Simulation summary

1. CsSnSb (P63mc): r2SCAN+rVV10 bulk modulus 25 GPa